PBEsol+U predicts that KLaZrTiO6 in I-4 (remark: doubtful: it includes the strain energy of another functional's geometry) has an energy of mixing from KLaZr2O6 and KLaTi2O6 in the I-42m structure of 5.284 meV/atom.